Simulation summary

DFT (PBEsol) run on tetragonal CuMg2AlS4 [No. 82] finished: static dielectric constant = 7.6
DFT (PBEsol) run on monoclinic SrInClBr2 [No. 11], (001) biaxial strain, ε = -2.4% finished: static dielectric constant = 11.9
r2SCAN+D3(BJ) run on MgSc2GeN4 [I-42m], on the lattice of MgSc2SiN4 finished: static dielectric constant = 10.2
DFT (PBEsol) run on trigonal LaGeTaO6 [No. 163] finished: static dielectric constant = 24.0
r2SCAN meta-GGA run on monoclinic PbGe2F6 [No. 12] finished: static dielectric constant = 16.6
DFT (PBEsol) run on cubic ordered SrSe0.25S0.75 [No. 221] finished: static dielectric constant = 11.8
DFT (PBEsol) run on SrZnCdF6 [P312], +2% biaxial strain in the (0001) plane finished: static dielectric constant = 8.3
DFT (PBEsol) run on orthorhombic LaInSe3 [No. 62] (remark: doubtful) finished: static dielectric constant = 29.3
DFT (PBEsol) run on monoclinic MgCd5S4Se2 [No. 8] (remark: doubtful) finished: static dielectric constant = 9.4
DFT (PBEsol) run on monoclinic Rb2Zn2OSe2 [No. 12], uniaxial [100] strain of -2% finished: static dielectric constant = 10.4
DFT (PBEsol) run on orthorhombic CsK2Br3 [No. 71], at 4 GPa finished: static dielectric constant = 4.7
DFT (PBEsol) run on monoclinic NaLa2TaO6 [No. 14], (010) biaxial strain, ε = -0.8% finished: static dielectric constant = 27.0
DFT (PBEsol) run on rhombohedral Ba3Lu4O9 [No. 146], biaxially strained by +2.4% in the (10-10) plane, cell otherwise fixed finished: static dielectric constant = 30.1
r2SCAN meta-GGA run on Ag2Hg2P2Se3S5 [P1] finished: static dielectric constant = 13.4
DFT (PBEsol) run on monoclinic Ba2Ag5LaSe5S [No. 8], (010) biaxial strain, ε = -0.5% (remark: doubtful) finished: static dielectric constant = 15.8
r2SCAN+D3(BJ)-ATM run on ilmenite cadmium metastannate finished: static dielectric constant = 11.4
DFT (PBEsol) run on tetragonal ordered Li0.5Na0.5GaS2 [No. 82] finished: static dielectric constant = 8.0
DFT (PBEsol) run on Cs2AlH5 [P4/mmm] finished: static dielectric constant = 8.9
DFT (PBEsol) run on monoclinic ordered Ga0.25Al0.5In0.25P0.25As0.75 [No. 6] (remark: doubtful) finished: static dielectric constant = 13.3
DFT (PBEsol) run on orthorhombic ordered ZnS0.2Te0.8 [No. 44] (remark: doubtful) finished: static dielectric constant = 11.5
DFT (PBEsol) run on Mg2Zn2Se3Te [Pm] finished: static dielectric constant = 9.2
r2SCAN meta-GGA run on orthorhombic ordered Cs0.5Rb0.5NaZrO3 [No. 38] finished: static dielectric constant = 9.2
DFT (PBEsol) run on monoclinic PbH4O2BrCl [No. 8] finished: static dielectric constant = 7.8
r2SCAN meta-GGA run on ScZnPO [R-3m] (remark: doubtful) finished: static dielectric constant = 24.1
DFT (PBEsol) run on KAgPbF6 [P312] (remark: doubtful) finished: static dielectric constant = 6.3
r2SCAN meta-GGA run on tetragonal TaSbO5 [No. 85] finished: static dielectric constant = 19.2
DFT (PBEsol) run on Cu2CdSiS4 [Pmn21] (remark: doubtful) finished: static dielectric constant = 10.1
DFT (PBEsol) run on BaZnOSe [P3m1] finished: static dielectric constant = 12.9
DFT (PBEsol) run on cubic ScPdP [No. 216] (remark: doubtful) finished: static dielectric constant = 18.8
r2SCAN meta-GGA run on zinc-blende MgSe [F-43m], -1.2% biaxial strain in the (111) plane finished: static dielectric constant = 6.6
DFT (PBEsol) run on Na2MgZrSe4 [P2/m], -0.5% biaxial strain in the (010) plane (remark: doubtful) finished: static dielectric constant = 38.3
DFT (PBEsol) run on triclinic BeZnTeSe [No. 1] (remark: doubtful: it relaxed to a cell whose proportions differ from the given one's by over 8%) finished: static dielectric constant = 9.9